the short-circuited RuO$_2$(100)/Pca2_1-HfO$_2$(001)/RuO$_2$(100) heterostructure with each electrode terminated by its O plane (8 cation planes thick, rutile RuO2 strained to fit the film, abrupt single-domain model, polarization counted from cubic fluorite) was studied in spin-polarized r2SCAN+rVV10 on geometries relaxed without spin (remark: the same calculation in r2SCAN+rVV10 missed its lab check; an electrode reconstructed; sensitive to spin; includes any change in the interface's bonding), where its ferroelectric modulation of the electron barrier height (polarisation away from minus towards the electrode) equals 1.82 eV.

An O atom (bonded to 3 In and 1 Zn; 3.70 Å from the defect) at interstitial H (charge +1; as a hydroxyl; nearest metals In at 2.5 Å, In at 2.7 Å, Zn at 2.7 Å, In at 2.9 Å and In at 3.1 Å) in amorphous 10:1:1 indium-gallium-zinc oxide was studied in LAK on r2SCAN geometries (remark: such values missed their lab check; a learned potential made the glass; the sign means little, as η is near 1), where its ¹⁷O C_Q equals -0.56 MHz.

Within DD-PBE0 on r2SCAN geometries, a surplus Cu atom in BPSG with three B and two P atoms per 14 Si atoms (for q = 0, averaged over cells with only the lowest-energy site of each counted) (remark: not checked against measurements; the glass is a bond-switching model) is found to have a solution energy relative to a free copper atom of -0.39 eV.

Within scalar-relativistic LDA, an isolated pair of neutral Si and Mn atoms (lowest electronic state found, classical scattering by the repulsive part of the potential, by centre-of-mass energy) (remark: not checked against measurements) is found to have a transport cross section at 100 eV of 2.91 Å², a transport cross section at 300 eV of 1.75 Å², a transport cross section at 1000 eV of 0.827 Å² and a transport cross section at 3000 eV of 0.376 Å².

the reaction MoO2Br2* → MoOBr2* + O* on Mo(110) precovered with 8.0 O per nm² (1.12 nm² cell) was studied in harmonic transition-state theory on RPBE//rev-vdW-DF2 (remark: the layer rearranges into a higher form than its reference, and a lower one may exist; it may split as it lands; the barrier may be far too high, as the path may not begin at the reactant's lowest pose; the saddle has no imaginary mode on a rigid slab), where its lg(k$_{fwd}$/s⁻¹) at 200 °C equals 7.7, its lg(k$_{fwd}$/s⁻¹) at 300 °C equals 8.6 and its lg(k$_{fwd}$/s⁻¹) at 400 °C equals 9.2.

Within rev-vdW-DF2//r2SCAN+rVV10, Sn(NMe2)4 adsorbed on Si(100)-(2×1), with one H on each dimer atom (coverage 0.85 per nm², reacted: split into SnC6H18N3 (on Si) and C2H6N (on Si), 1 Sn-N bond opened) (remark: not checked against measurements; other products may be lower) is found to have an adsorption energy of the reacted state relative to the gas-phase molecule (negative if exothermic) of -1.17 eV.

Within r2SCAN+rVV10//rev-vdW-DF2, Al(CH$_3$)$_2$Cl on Al/Ni-terminated NiAl(110) at an initial Al adatom coverage of 12.8 × 10¹⁴ cm⁻² (slab cell with a surface area of 0.94 nm²) (remark: the same calculation in rev-vdW-DF2 missed its lab check on clean surfaces) is found to have an E$_{ads}$ (negative if bound) of -1.25 eV and an adsorption energy penalty vs. the clean surface (positive = weaker binding) of 0.03 eV.

the gas-phase reaction GeMe3Cl → GeMe3 + Cl was studied in ωB97M(2)//PBE0-D3(BJ), where its ΔH$_{diss}$(298 K) of the bond equals 439.9 kJ/mol.

Within harmonic transition-state theory on r2SCAN+rVV10//rev-vdW-DF2, the reaction Al(C2H5)2(EtCp)* → Al(C2H5)(EtCp)* + C2H5* on Al/Co-terminated CoAl(110) (remark: the same calculation in rev-vdW-DF2 missed its lab check on barriers; the slab's lower magnetic state isn't used) is found to have a lg(k$_{fwd}$/s⁻¹) at 200 °C of 12.4, a lg(k$_{fwd}$/s⁻¹) at 300 °C of 12.4, a lg(k$_{fwd}$/s⁻¹) at 400 °C of 12.4 and a reactive sticking coefficient at 300 °C (log10) of 0.0.

Within ωB97X-D3(BJ), gaseous Si(O)H(OH)⁻ (doublet, anion of: hydrido(hydroxo)oxosilicon) is found to have a shortest distance from the central silicon atom to a ligand oxygen atom of 1.564 Å, a longest center-to-ligand Si–O distance of 1.713 Å, a center-to-ligand Si-H separation of 1.534 Å, a minimum bond angle θ(H–Si–O) of 101 degrees, a maximum H-Si-O angle of 117 degrees and an O–Si–O angle of 114 degrees.

A C atom (in C13H17HfO; bonded to 3 C and Hf; one of 2 alike) of reacted Hf(MeCp)2Me(OMe) (split into C13H17HfO (on Ru) and CH3 (on Ru)) on pristine ruthenium (0001) substrate (adsorbate coverage of 0.63 per nm²) was studied in r2SCAN on r2SCAN+rVV10 geometries (remark: other products may be lower), where its C Bader charge (ground state) equals -0.16 e, its q$_{Bader}$(C) with the core hole (hole charge included) equals -1.23 e, its Bader electron gain ΔN of the adsorbate in response to core ionization (overestimates the transferred charge) equals 0.72 and its range of initial-state C 1s core-level shifts among like atoms (max − min) equals 0.07 eV.

The reaction Ru(EtCp)2 → Ru(EtCp)* + EtCp* (Ru(EtCp)2 = bis(ethylcyclopentadienyl)ruthenium) at a full inhibitor layer of butanal (bound by butanal → C4H7O* + ½ H2; 4.0 per nm²) on bare W(110) (1.48 nm² cell) was studied in optB88-vdW//r2SCAN+rVV10 (remark: not checked against measurements; from a constrained structure, not a true saddle; the inhibitors move aside, over an unknown barrier), where its E$_{TS}$ relative to the separated reactants equals 4.94 eV, its activation energy from the adsorbed state equals 5.82 eV and its E$_{TS}$(inhibited) − E$_{TS}$(uninhibited), each at its best site equals 7.70 eV.